DFT results

Calculations on MnTlF4 (C2/c) with r²SCAN+U+rVV10 yield a density of 6.31 g/cm³ and an energy above competing phases of -30 meV/atom.
With optB86b-vdW, we obtain for KOH·4H2O (Cm) a density of 1.75 g/cm³.
Calculations on TaOs (P4/mmm) with r2SCAN yield a density of 19.30 g/cm³, a cohesive energy of 8.30 eV/atom and a states at Fermi level of 1.021 per eV per atom.
Calculations on half-Heusler BiPdY with r²SCAN+rVV10 yield a density of 9.11 g/cm³, an energy above competing phases of -143 meV/atom and a cohesive energy of 4.83 eV/atom.
With PBE, we obtain for FeSbF8 (Cmme) a density of 3.01 g/cm³, an energy above competing phases of -6 meV/atom and a cohesive energy of 3.88 eV/atom.
With r²SCAN+rVV10, we obtain for TlNaTeSe2 (Cmc21) a density of 6.04 g/cm³, an energy above competing phases of 45 meV/atom and a cohesive energy of 2.82 eV/atom.
With r2SCAN, we obtain for GaMnN2 (Pna21) a density of 5.51 g/cm³, an energy above competing phases of 198 meV/atom and a cohesive energy of 4.33 eV/atom.
Calculations on Ir3Ru5Y4B8 (C2) with PBE yield a density of 8.71 g/cm³, an energy above competing phases of -7 meV/atom, a cohesive energy of 6.78 eV/atom and a states at Fermi level of 0.24 per eV per atom.
With r²SCAN+U, we obtain for CrRuBr3Cl3 (R3) a density of 3.98 g/cm³ and an energy above competing phases of 40 meV/atom.
Calculations on PbCa3Se4 (Pm-3m) with r²SCAN+rVV10 yield a density of 4.99 g/cm³, an energy above competing phases of 13 meV/atom and a cohesive energy of 4.48 eV/atom.
Calculations on KWOF2 (I212121) with r²SCAN+rVV10 yield a density of 6.54 g/cm³ and a cohesive energy of 4.91 eV/atom.
With r2SCAN, we obtain for KGeP (P-43m) a density of 2.96 g/cm³, an energy above competing phases of 157 meV/atom and a cohesive energy of 2.96 eV/atom.